DFT results

We ran r2SCAN on AsCu2PSr2 in P-6m2 and found that its E_form is -0.95 eV atom⁻¹.